Calculated properties

CuZnAl2Si3BN8 in Pc, Fe on Al's site | derived from HSE06, and from the study of a defect (r2SCAN, against HSE06's band edges) | Fe acceptor level depth from the VBM or CBM, whichever is closer: 1.92 eV